compound  symmetry  system  theory  minimum Pt–Pt nearest-neighbor distance [Å]  d_min(Pt–Al) [Å]  minimum Al–Al nearest-neighbor distance [Å]
PtAl  #198  random vacancies on the Pt sublattice, 12% of Pt sites, equivalent to 6.2 per 100 total lattice sites  GGA-PBEsol  2.91  2.47  2.75